First-principles data

r2SCAN with semicore states gives an In atom (bonded to 6 O at 2.07 to 2.34 Å) in a-InGaZnO (In:Ga:Zn = 2:1:3) (defect-free, melt-quenched sample 7) (remark: such values missed their lab check, which had only other elements; a learned potential made the glass; the sign means little, as η is near 1) a ¹¹⁵In quadrupolar coupling constant C_Q of 222 MHz.

LAK on r2SCAN geometries predicts that an In atom (bonded to 5 O; 3.57 Å from the defect) at interstitial H (charge -1; as a hydroxyl; nearest metals In at 2.5 Å, In at 2.6 Å, In at 2.8 Å, In at 2.9 Å and In at 3.0 Å) in amorphous In2O3 (remark: such values missed their lab check, which had only other elements; a learned potential made the glass; it may ionize in a larger cell; metals trap two of the electrons, and in HSE06 such forms are almost never as stable as charge +1; includes a lasting rearrangement of the glass) has a ¹¹⁵In quadrupolar coupling constant C_Q of 273 MHz.

r2SCAN with semicore states predicts that an In atom (bonded to 6 O at 2.12 to 2.37 Å) (the higher in coupling of 2 such) in amorphous In-Zn oxide (In:Zn = 5:1) (defect-free, quenched sample 4) (remark: such values missed their lab check, which had only other elements; a learned potential made the glass) has a ¹¹⁵In quadrupolar coupling constant C_Q of -81 MHz.

HSE06 on r2SCAN geometries predicts that an In atom (bonded to 5 O; 3.58 Å from the defect) at interstitial H (charge +1; as a hydroxyl; nearest metals Ga at 2.5 Å, In at 2.5 Å, Ga at 2.7 Å, In at 2.7 Å and Ga at 3.0 Å) in amorphous indium-gallium oxide (3:1 In:Ga) (remark: such values missed their lab check, which had only other elements; a learned potential made the glass; includes a lasting rearrangement of the glass) has a ¹¹⁵In quadrupolar coupling constant C_Q of 290 MHz.

HSE06 on r2SCAN geometries gives an In atom (bonded to 6 O; 3.99 Å from the defect) at an O vacancy holding one H (charge -1; as H on metal; the missing O was bonded to 3 In and 1 Zn; nearest metals In at 1.8 Å, In at 2.3 Å, Zn at 2.7 Å, In at 3.7 Å and In at 3.8 Å) in amorphous indium-zinc oxide (2:1 In:Zn) (remark: such values missed their lab check, which had only other elements; a learned potential made the glass; it may ionize in a larger cell; metals trap two of the electrons, and in HSE06 such forms are almost never as stable as charge +1) a ¹¹⁵In quadrupolar coupling constant C_Q of 207 MHz.

LAK on r2SCAN geometries gives an In atom (bonded to 5 O; 3.99 Å from the defect) at an O vacancy holding two H (charge 0; as two H on metals; the missing O was bonded to 1 In, 1 Ga and 2 Zn; nearest metals Ga at 1.8 Å, Zn at 2.1 Å, In at 2.4 Å, Zn at 2.6 Å and Ga at 3.3 Å) in a-InGaZnO (In:Ga:Zn = 1:1:4) (remark: such values missed their lab check, which had only other elements; a learned potential made the glass) a ¹¹⁵In quadrupolar coupling constant C_Q of 79 MHz.

LAK on r2SCAN geometries gives an In atom (bonded to 6 O; 3.07 Å from the defect) at an O vacancy with one H 3.5 Å away (charge -1; as H on metal; the missing O was bonded to 1 In and 2 Ga; the metals nearest to the vacant site are In at 1.5 Å, Ga at 1.7 Å, In at 2.6 Å, Ga at 2.9 Å and Ga at 3.2 Å) in a-InGaZnO (In:Ga:Zn = 1:2:1) (remark: such values missed their lab check, which had only other elements; a learned potential made the glass; metals trap two of the electrons, and in HSE06 such forms are almost never as stable as charge +1) a ¹¹⁵In quadrupolar coupling constant C_Q of 216 MHz.

HSE06 on r2SCAN geometries gives an In atom (bonded to 6 O; 2.65 Å from the defect) at interstitial H (charge +1; as a hydroxyl; nearest metals Ga at 2.4 Å, Ga at 2.6 Å, Ga at 2.6 Å, In at 2.6 Å and In at 2.9 Å) in a-InGaZnO (In:Ga:Zn = 3:2:1) (remark: such values missed their lab check, which had only other elements; a learned potential made the glass) a ¹¹⁵In quadrupolar coupling constant C_Q of 213 MHz.

r2SCAN with semicore states predicts that an In atom (bonded to 5 O at 2.02 to 2.42 Å) in a-InGaZnO (In:Ga:Zn = 2:1:2) (defect-free, melt-quenched sample 7) (remark: such values missed their lab check, which had only other elements; a learned potential made the glass) has a ¹¹⁵In quadrupolar coupling constant C_Q of 344 MHz.

r²SCAN gives an In atom (bonded to 5 O; 3.05 Å from the defect) at interstitial H (charge +1; as a hydroxyl; nearest metals Ga at 2.3 Å, Ga at 2.4 Å, In at 2.5 Å, Ga at 3.0 Å and In at 3.0 Å) in amorphous indium-gallium oxide (1:2 In:Ga) (remark: such values missed their lab check, which had only other elements; a learned potential made the glass) a ¹¹⁵In quadrupolar coupling constant C_Q of 294 MHz and an EFG asymmetry parameter η of 0.64.

r²SCAN gives an In atom (bonded to 5 O; to 6 O without the defect; 3.17 Å from the defect) at interstitial H (charge -1; as H on metal; nearest metals Ga at 1.7 Å, Zn at 2.2 Å, In at 2.2 Å, Zn at 2.8 Å and In at 3.1 Å) in amorphous In-Ga-Zn oxide (In:Ga:Zn = 1:1:2) (remark: such values missed their lab check, which had only other elements; a learned potential made the glass; usually not the lowest form at this charge) a ¹¹⁵In quadrupolar coupling constant C_Q of -311 MHz and an EFG asymmetry parameter η of 0.68.

HSE06 on r2SCAN geometries gives an In atom (bonded to 5 O; 3.42 Å from the defect) at an O vacancy (charge +2; the missing O was bonded to 3 Ga; nearest metals Ga at 2.2 Å, Ga at 2.3 Å, Ga at 2.3 Å, Ga at 3.4 Å and In at 3.4 Å) in amorphous indium-gallium oxide (1:5 In:Ga) (remark: such values missed their lab check, which had only other elements; a learned potential made the glass; the sign means little, as η is near 1) a ¹¹⁵In quadrupolar coupling constant C_Q of 258 MHz.

LAK on r2SCAN geometries gives an In atom (with a share of the trapped electrons; neighbours O at 2.25, 2.30, 2.35 and 2.44 Å; nearest metal Zn at 3.21 Å; 2.29 Å from the defect) at an O vacancy (charge 0; the missing O was bonded to 1 In, 1 Ga and 1 Zn; nearest metals In at 2.3 Å, Zn at 2.3 Å, Ga at 2.6 Å, Ga at 2.6 Å and Zn at 3.2 Å) in amorphous In-Ga-Zn oxide (In:Ga:Zn = 1:4:1) (remark: such values missed their lab check, which had only other elements; a learned potential made the glass; it may ionize in a larger cell; includes a lasting rearrangement of the glass) a ¹¹⁵In quadrupolar coupling constant C_Q of 198 MHz and an EFG asymmetry parameter η of 0.40.

r²SCAN gives an In atom (bonded to 6 O; 3.34 Å from the defect) at an O vacancy (charge 0; the missing O was bonded to 3 In; nearest metals In at 1.6 Å, In at 1.9 Å, In at 2.3 Å, In at 3.3 Å and In at 3.5 Å) in amorphous indium-gallium oxide (2:1 In:Ga) (remark: such values missed their lab check, which had only other elements; a learned potential made the glass) a ¹¹⁵In quadrupolar coupling constant C_Q of 220 MHz and an EFG asymmetry parameter η of 0.64.

LAK on r2SCAN geometries gives an In atom (bonded to 5 O at 2.09 to 2.27 Å) in amorphous In-Zn oxide (In:Zn = 1:5) (defect-free, quenched sample 3) (remark: such values missed their lab check, which had only other elements; a learned potential made the glass) a ¹¹⁵In quadrupolar coupling constant C_Q of -165 MHz.

r²SCAN gives an In atom (bonded to 5 O; 3.52 Å from the defect) at interstitial H (charge -1; as a hydroxyl; nearest metals Zn at 2.4 Å, Zn at 2.5 Å, In at 2.7 Å, In at 3.0 Å and Zn at 3.1 Å) in a-InGaZnO (In:Ga:Zn = 5:1:3) (remark: such values missed their lab check, which had only other elements; a learned potential made the glass; it may ionize in a larger cell; metals trap two of the electrons, and in HSE06 such forms are almost never as stable as charge +1; the sign means little, as η is near 1) a ¹¹⁵In quadrupolar coupling constant C_Q of 138 MHz and an EFG asymmetry parameter η of 0.99.

r2SCAN with semicore states predicts that an In atom (bonded to 5 O at 2.08 to 2.25 Å) in a-InGaZnO (In:Ga:Zn = 10:1:1) (defect-free, melt-quenched sample 5) (remark: such values missed their lab check, which had only other elements; a learned potential made the glass) has a ¹¹⁵In quadrupolar coupling constant C_Q of 341 MHz.

HSE06 on r2SCAN geometries gives an In atom (bonded to 5 O; 3.07 Å from the defect) at an O vacancy with one H 2.6 Å away (charge -1; as H on metal; the missing O was bonded to 3 In; the metals nearest to the vacant site are In at 1.7 Å, In at 1.8 Å, In at 2.3 Å, In at 3.1 Å and Ga at 3.4 Å) in amorphous In-Ga-Zn oxide (In:Ga:Zn = 2:1:1) (remark: such values missed their lab check, which had only other elements; a learned potential made the glass; it may ionize in a larger cell; metals trap two of the electrons, and in HSE06 such forms are almost never as stable as charge +1) a ¹¹⁵In quadrupolar coupling constant C_Q of 89 MHz.

r²SCAN gives an In atom (bonded to 5 O; 2.68 Å from the defect) at interstitial H (charge -1; as H on metal; nearest metals Zn at 1.6 Å, In at 2.0 Å, In at 2.7 Å, Zn at 2.7 Å and Zn at 2.8 Å) in amorphous indium-zinc oxide (1:1 In:Zn) (remark: such values missed their lab check, which had only other elements; a learned potential made the glass; usually not the lowest form at this charge; includes a lasting rearrangement of the glass; the sign means little, as η is near 1) a ¹¹⁵In quadrupolar coupling constant C_Q of -159 MHz and an EFG asymmetry parameter η of 0.98.

HSE06 on r2SCAN geometries predicts that an In atom (neighbours O at 2.00, 2.03, 2.04 and 2.16 Å; nearest metal Ga at 3.07 Å; 2.23 Å from the defect) at an O vacancy (charge +2; the missing O was bonded to 4 In; nearest metals In at 2.2 Å, In at 2.5 Å, In at 2.6 Å, In at 2.7 Å and In at 3.1 Å) in amorphous In-Ga-Zn oxide (In:Ga:Zn = 3:1:1) (remark: such values missed their lab check, which had only other elements; a learned potential made the glass) has a ¹¹⁵In quadrupolar coupling constant C_Q of 451 MHz and an EFG asymmetry parameter η of 0.81.

LAK on r2SCAN geometries gives an In atom (bonded to 6 O at 2.13 to 2.23 Å) in amorphous indium-zinc oxide (1:2 In:Zn) (defect-free, melt-quenched sample 7) (remark: such values missed their lab check, which had only other elements; a learned potential made the glass) a ¹¹⁵In quadrupolar coupling constant C_Q of 79 MHz.

r2SCAN with semicore states predicts that an In atom (bonded to 4 O at 2.05 to 2.11 Å) in amorphous In-Ga-Zn oxide (In:Ga:Zn = 4:1:1) (defect-free, quenched sample 7) (remark: such values missed their lab check, which had only other elements; a learned potential made the glass) has a ¹¹⁵In quadrupolar coupling constant C_Q of -242 MHz.

LAK on r2SCAN geometries gives an In atom (bonded to 5 O at 2.06 to 2.27 Å) in amorphous In-Ga-Zn oxide (In:Ga:Zn = 2:3:1) (defect-free, quenched sample 6) (remark: such values missed their lab check, which had only other elements; a learned potential made the glass) a ¹¹⁵In quadrupolar coupling constant C_Q of -221 MHz.

HSE06 on r2SCAN geometries predicts that an In atom (bonded to 5 O; 3.52 Å from the defect) at an O vacancy holding one H (charge -1; as H on metal; the missing O was bonded to 4 In; nearest metals In at 2.0 Å, In at 2.1 Å, In at 2.3 Å, In at 2.4 Å and In at 3.8 Å) in amorphous indium-gallium oxide (1:1 In:Ga) (remark: such values missed their lab check, which had only other elements; a learned potential made the glass; it may ionize in a larger cell; metals trap two of the electrons, and in HSE06 such forms are almost never as stable as charge +1) has a ¹¹⁵In quadrupolar coupling constant C_Q of 171 MHz.

LAK on r2SCAN geometries gives an In atom (bonded to 5 O; 2.72 Å from the defect) at interstitial H (charge +1; as a hydroxyl; nearest metals Zn at 2.6 Å, In at 2.6 Å, In at 2.7 Å, Zn at 2.9 Å and Ga at 3.2 Å) in amorphous InGaZnO4 (cooled at 270 K/ps) (remark: such values missed their lab check, which had only other elements; a learned potential made the glass; includes a lasting rearrangement of the glass) a ¹¹⁵In quadrupolar coupling constant C_Q of 208 MHz.

LAK on r2SCAN geometries gives an In atom (bonded to 6 O; to 5 O without the defect; 2.98 Å from the defect) at interstitial H (charge +1; as a hydroxyl; nearest metals In at 2.7 Å, Zn at 2.9 Å, In at 3.0 Å, Zn at 3.0 Å and In at 3.0 Å) in a-InGaZnO (In:Ga:Zn = 2:2:1) (remark: such values missed their lab check, which had only other elements; a learned potential made the glass; includes a lasting rearrangement of the glass) a ¹¹⁵In quadrupolar coupling constant C_Q of -182 MHz.

LAK on r2SCAN geometries predicts that an In atom (neighbours O at 2.10, 2.17, 2.17 and 2.39 Å; H at 1.79 Å; nearest metal Zn at 3.02 Å; 1.79 Å from the defect) at an O vacancy with one H 2.7 Å away (charge -1; as H on metal; the missing O was bonded to 2 In and 2 Zn; the metals nearest to the vacant site are In at 1.7 Å, Zn at 1.9 Å, In at 2.0 Å, Zn at 2.7 Å and Ga at 3.6 Å) in amorphous In-Ga-Zn oxide (In:Ga:Zn = 5:1:6) (remark: such values missed their lab check, which had only other elements; a learned potential made the glass; it may ionize in a larger cell; metals trap two of the electrons, and in HSE06 such forms are almost never as stable as charge +1) has a ¹¹⁵In quadrupolar coupling constant C_Q of -331 MHz and an EFG asymmetry parameter η of 0.19.